Simulation summary

compound, system, functional, remark, Ga 2p3/2 CLS relative to the substrate component [eV]
clean (10-10)-oriented GaN surface, "surface Ga atom (bonded to 3 N, and to O of the adsorbate; 0.1 Å below the adsorbate-free surface's top heavy atom) beside intact adsorbed H2O2, coverage 1.01 per nm²", PBEsol ΔSCF on r2SCAN+rVV10 geometries, "its lab check passed, but had no case like this; at best metastable, as a reacted form is lower", 0.44
clean (010) surface of β-Ga2O3, "surface Ga atom (bonded to 3 O, and to N of the adsorbate; 0.3 Å below the adsorbate-free surface's top heavy atom) beside reacted SiH(NMe2)3 (split into C4H12N2Si (on Ga and O), H (on Ga) and C2H6N (on Ga)), coverage 0.73 per nm²", HSE06 ΔSCF on r2SCAN+rVV10 geometries, "its lab check passed, but had no case like this; the surface is metastable, as it has a lower form; other products may be lower", 0.07
clean (110)-oriented GaAs surface, "Ga atom (bonded to 3 C, and to As of the surface) of intact adsorbed GaMe3, coverage 0.74 per nm²", PBEsol ΔSCF on r2SCAN+rVV10 geometries, "its lab check passed, but had no case like this; at best metastable, as a reacted form is lower", -0.74